Computed values

PBE0-D3(BJ)//ωB97X-D3(BJ) predicts that the gas-phase dissociative electron attachment e⁻ + NbCl5(CO) → NbCl4(CO)⁻ + Cl (remark: not checked against measurements) has a thermodynamic energy threshold E_thr at 0 K of -0.25 eV.